Calculated properties

Compound	Space group	System	Functional	Remark	Result
a Si dangling bond (backed by three O) with added F near the interface of SiO2 on Si(001) (model 3)	-	3.6 Å into the amorphous SiO2 from interface 2	HSE06 hybrid DFT	one site in one model; the site was built around H, so may be tight; a lower structure may be missing; not checked against measurements	energy gain on capture of a free F atom (positive if bound) without change of the charge state 0 6.94 eV; F binding energy with respect to the isolated atom, Fermi energy at the valence-band edge of Si (positive if binding is favourable) 6.86 eV; F detachment energy to a free atom (electron chemical potential at Si midgap, positive if bound) 6.94 eV; Eb vs. free F atom (EF = EC of Si, positive if bound) 6.94 eV
TiB2	P6/mmm	slip along [0001] on the (11-20) plane, interplanar spacing 1.51 Å at the slip plane	RPBE on r²SCAN geometries	not checked against measurements	γ_usf with in-plane atomic positions held fixed and relaxation along the plane normal 4314 mJ/m²
hydrolytic cleavage of the Si-Si bond of Si(SiH3)2(OH)-SiH3 in liquid water (cluster model for Si)	-	1 further explicit water, in pure water, direct path with no adduct	PBE0-D3(BJ)/SMD//B3LYP-D4	this method missed its lab check; the change with temperature is unreliable	base-10 logarithm of the per-bond Eyring rate (s⁻¹) in neat water at 80 °C -7.5; base-10 logarithm of the per-bond Eyring rate (s⁻¹) in neat water at 160 °C -5.0
one S-for-Si substitution 4.4 Å deep in C54-type TiSi2(111) with Si termination	-	unit cell with a < b < c	r²SCAN+rVV10 on rescaled rev-vdW-DF2 geometries	the same calculation in rev-vdW-DF2 missed its lab check on pure metals; the clean surface is partly reconstructed	E_sub (S from H2S(g) − H2(g), Si to Si(s)) 0.08 eV
gas-phase dissociation W(tBu)Cl5⁻ → W(tBu)Cl4⁻ + Cl	-	-	ωB97M-V//ωB97X-D3(BJ)	not checked against measurements; far from the other functionals	D(0 K) 2.56 eV
diamond (C)	-	substitutional aluminum dopant (AlC), spin-polarized, total moment 1 μB at charge state 0 and 0 μB at charge state -1	r2SCAN meta-GGA	such energies were too low in their lab check	vertical emission energy for radiative capture of an electron by the defect in charge state 0 3.69 eV; E_opt (vertical), electron photoionization to the conduction band from charge -1 3.83 eV; photon energy of vertical emission on hole capture at charge -1, if radiative 0.53 eV; vertical optical ionization energy, hole to the valence band, initial charge state 0 0.67 eV
pristine molybdenum (110) substrate	-	Cl atom (in ClH2Si; bonded to Si) of the adsorbed product of the step SiH2Cl2 → SiH2Cl* + Cl*, adsorption density 0.89 nm⁻²	RPBE ΔSCF on r²SCAN+rVV10 geometries	its lab check passed, but had no case like this; the product may have lower forms	Cl 2p3/2 XPS peak position on a Fermi-referenced binding-energy scale calibrated with one measured line 199.31 eV
supported Ni_4 cluster on bare c-TaN(100) with a distorted substrate	-	most stable structure located, not reacted with the substrate	RPBE	the same calculation in r2SCAN+rVV10 missed its lab check; a much lower form may have been missed; a soft, vacancy-free slab, unlike the real crystal; the flat form isn't level	Eb/n relative to isolated adatoms (positive = attractive) 0.52 eV; detachment energy of one atom to an isolated adatom 0.79 eV; formation energy per metal atom (reference: bulk metal) 0.88 eV; per-atom atomisation energy of the adsorbed cluster into gas-phase atoms, leaving the clean slab 3.26 eV; energy cost of dividing into two surface-bound clusters with 2 and 2 atoms 0.84 eV
gas-phase ion-pair formation e⁻ + Ru(C4H6) → Ru⁻ + 1,3-C4H6⁺ + e⁻	-	ligand: butadiene	CCSD(T)//ωB97X-D3(BJ)	not checked against measurements; some of this molecule's thresholds have a large triples correction; an atom's spin-orbit lowering may be too small	thermochemical threshold at 0 K 10.47 eV
amorphous indium gallium zinc oxide with an atomic ratio of In:Ga:Zn = 4:1:1	-	Zn atom (bonded to 4 O; 2.96 Å from the defect) at an O vacancy holding one H (charge +1; as H on metal; the missing O was bonded to 3 In and 1 Zn; nearest metals In at 2.0 Å, In at 2.2 Å, Zn at 2.3 Å, In at 2.4 Å and Zn at 3.2 Å)	r2SCAN meta-GGA	not checked against measurements; a learned potential made the glass; without the cell's charged background, about 0.2 eV higher per unit of positive charge; with the core hole its sign may differ	Zn 1s binding energy shift in the initial-state approximation, relative to the Zn mean in the pristine film 0.01 eV; Zn 1s BE shift (initial state only, same atom, defective minus pristine) 0.07 eV
amorphous oxide of In and Zn in the atomic ratio 1:3	-	H atom (of a hydroxyl; nearest O at 0.995 and 1.72 Å; its O has Zn at 1.99 Å (which has 4 O), Zn at 2.01 Å (4 O), Zn at 2.02 Å (4 O)) at interstitial H (charge +1; as a hydroxyl; nearest metals Zn at 2.5 Å, Zn at 2.5 Å, Zn at 2.5 Å, Zn at 2.6 Å and Zn at 2.7 Å)	HSE06 on r²SCAN geometries	such values missed their lab check, which had only other elements; a learned potential made the glass	C_Q(²H) 0.208 MHz; quadrupole asymmetry parameter η 0.02
wz-GaN	-	+3% biaxial strain in the (0001) plane of the film	r²SCAN+rVV10	this method missed its lab check	basal-plane high-frequency permittivity ε∞,11, 3 ∥ c 5.68; ε∞ parallel to c 5.61
m-ZrO2 (011) slab in vacuum (P21/c, 8 cation layers)	-	bare slab, in-plane cell relaxed, areas from the unrelaxed cell	r²SCAN+rVV10	not checked against measurements; the k-mesh can miss a band edge	ionisation energy (mean of both faces) 6.48 eV; electron affinity referenced to the mean vacuum level of the two surfaces 2.20 eV; theoretical bandgap energy (counting any surface states) 4.28 eV
the reaction ring-C6* → chain-C6* on Si-terminated tetragonal WSi2(112)	-	chain-C6: a chain of bare carbon atoms, ring-C6: a ring of bare carbon atoms	harmonic transition-state theory on rev-vdW-DF2	this method missed its lab check on barriers; the surface itself rearranges; a pose that displaces a surface atom is lower	log10 of the rate constant of the forward reaction in s⁻¹ at 200 °C 1.8; log10 of the rate constant of the forward reaction in s⁻¹ at 300 °C 3.9; log10 of the rate constant of the forward reaction in s⁻¹ at 400 °C 5.4
gaseous OsO3	-	-	PBE0-D3(BJ)	-	electric dipole moment 0.00 D; HOMO energy, E_HOMO -9.09 eV; theoretical HOMO/LUMO gap, ΔEH-L 4.77 eV; zero-point vibrational energy (ZPVE) 23.7 kJ/mol; standard molar entropy at 298 K 289 J/(mol K); harmonic wavenumber of the most intense infrared absorption 1039 cm⁻¹
low quartz (SiO2)	-	nitrogen substituting for oxygen adjacent to boron substituting for silicon (NO–BSi), charge 0, spin 1, about C1 symmetry, nucleus: O with 1 B at 1.43 Å and 1 Si at 1.61 Å, 2.34 Å from the atom with the most spin	PBEsol on HSE06 geometries	the ground state is unsure; HSE06, which gave the structure, may spread the hole too far	¹⁷O Fermi contact term -11.8 MHz; ¹⁷O anisotropic hfi parameter (A∥ − a)/2 -11.3 MHz; ¹⁷O quadrupole coupling constant -5.24 MHz; ∫(ρ↑ − ρ↓) dV over the atom's Voronoi cell 0.146 electrons